Calculated properties

## C (space group Fd-3m), Mg on C's site next to interstitial C, charge -1, C1 but nearly Cs symmetry
HSE06 at r²SCAN's lattice results
average distance between the defect C atom and 2 neighboring C atoms: 1.532 Å